Task: estimate the r2SCAN result for a neutral vacant Zn site (Va<sub>Zn</sub>) in cubic Mn<sub>2</sub>ZnS<sub>4</sub> (Fd-3m) (Zn-rich).
Answer: energy of formation 2.1 eV

Task: estimate the r2SCAN result for Ga on Mg's site next to Na on Mg's site in MgO (Fm-3m).
Answer: binding energy E<sub>b</sub> for Ga<sub>Mg</sub><sup>+1</sup> + Na<sub>Mg</sub><sup>-1</sup> -> (Ga<sub>Mg</sub>–Na<sub>Mg</sub>)<sup>0</sup> (positive if bound) 0.46 eV and binding energy E<sub>b</sub> for Ga<sub>Mg</sub><sup>-1</sup> + Na<sub>Mg</sub><sup>-1</sup> -> (Ga<sub>Mg</sub>–Na<sub>Mg</sub>)<sup>-2</sup> (positive if bound) -0.30 eV

Q: What does r2SCAN with HSE06 band edges give for Gd at the Sr position (Gd<sub>Sr</sub>) in rhombohedral Sr<sub>7</sub>HfB<sub>6</sub>O<sub>18</sub> (R-3) (site 3a at 0 0 0)?
A: The non-4f unpaired-electron count for net charge +1 is 0.00, the non-4f unpaired-electron count for net charge 0 is 1 and the non-4f unpaired-electron count for net charge -1 is 0.00.

Q: What does r2SCAN give for the (100) surface of Nb4O5 (P42/nmc) (ending in NbO2 over Nb2O, from the bulk band edges)?
A: The ionization energy is 4.2 eV.

Q: What does r2SCAN give for the (10-10) surface of URhSn (P-62m) (ending in Sn over Rh and, on the other side, ending in URhSn over Sn)?
A: The average surface energy is 1.24 J/m^2 and the isotropic part of the mean tensile surface stress is 1.2 N/m.

Q: What does r2SCAN+U give for the (100) surface plane of monoclinic tungsten dioxide (O-terminated, with W beneath)?
A: The surface energy γ is 1.6 J/m^2.

Task: estimate the r2SCAN with HSE06 band edges result for La at the Sr position (La<sub>Sr</sub>) in orthorhombic strontium indate (SrIn<sub>2</sub>O<sub>4</sub>) (Pnma) (in the growth that favours it most) (remark: further charges may be stable).
Answer: E<sub>form</sub> (E<sub>F</sub> at midgap) -1.12 eV

Task: estimate the r2SCAN+rVV10 result for monoclinic NpIn<sub>2</sub>SrCl<sub>8</sub> (P2/m).
Answer: closest Np–Cl contact distance 2.83 angstrom, closest In–Cl contact distance 2.95 angstrom and closest Sr–Cl contact distance 2.97 angstrom

Q: What does r2SCAN give for a (010)-oriented surface of Ba₂Cu(OH)₆ (P2₁/c, #14) (H termination above half a layer of O₄H₂ and BaH)?
A: The surface energy γ is 0.6 J/m^2.

Task: estimate the r2SCAN+rVV10 with HSE06 band edges result for a vacant Ti site (Va<sub>Ti</sub>) in monoclinic SnTiO<sub>3</sub> (P2<sub>1</sub>/m) (remark: further charges may be stable).
Answer: zero-phonon line for electron capture in charge state 0 2.23 eV, lattice reorganization energy λ (e⁻ capture, initial q = 0) 1.17 eV, average phonon energy for electron capture in charge state 0 42 meV, classical electron capture barrier for charge state 0 0.24 eV, E<sub>em</sub> (radiative e⁻ capture, initial charge 0) 1.06 eV and spectral width of the emission at T = 300 K (e⁻ capture, initial q = 0) 0.64 eV

Task: estimate the r2SCAN on a learned potential's paths result for Ca migration by the vacancy mechanism in Ca2Ge7O16 (P-4b2) (charge: 2, path: the easiest).
Answer: migration energy barrier 1.33 eV

Q: What does HSE06 give for the (10-1) surface of K4Mo2O6S2·3H2O (C2/c) (ending in K over S, from the bulk band edges)?
A: The conduction band minimum below the vacuum level is 1.9 eV.

Task: estimate the r2SCAN with HSE06 band edges result for Ba at the K position (Ba<sub>K</sub>) in rhombohedral TlKO<sub>2</sub> (R-3m) (remark: further charges may be stable).
Answer: (+1/0) thermodynamic transition level below the conduction band edge 0.03 eV

Task: estimate the r2SCAN result for a self-trapped electron in Ag2SO3 (P21/c) (remark: the carrier may be free).
Answer: polaron binding energy 0.56 eV, level position below the CBM 1.38 eV, energy cost of the lattice distortion 0.82 eV and hopping barrier 0.56 eV

Task: estimate the HSE06 result for the (1-12) surface of C10H9AgF3N3O3S (P-1) (ending in 2 F over H (out of 4 H), H, C (out of CONH), C (out of C4ON), CF, ON (out of CONS), half a plane of C4H6, CS (out of CONS), C, C3ON (out of C4ON), ONH (out of CONH), Ag, 3 H (out of 4 H) and 2 F, from the bulk band edges).
Answer: conduction band minimum below the vacuum level 2.5 eV

Q: What does r2SCAN give for a neutral vacant vanadium site (Va<sub>V</sub>) in triclinic copper metavanadate (CuV<sub>2</sub>O<sub>6</sub>) (P-1) (V-rich)?
A: The energy of formation is 11.5 eV.